{"formula": "MgAg3In", "sg": "P21/c, no. 14", "xc": "DFT-r2SCAN", "avg. Bader charge (Mg) [e]": 1.55, "avg. Bader charge (Ag) [e]": -0.52, "avg. Bader charge (In) [e]": 0.02}
{"formula": "BaMn3(BO3)4", "sg": "R32, no. 155", "xc": "r2SCAN+U", "avg. Bader charge (Ba) [e]": 1.63, "avg. Bader charge (Mn) [e]": 1.97, "avg. Bader charge (B) [e]": 2.41, "avg. Bader charge (O) [e]": -1.43}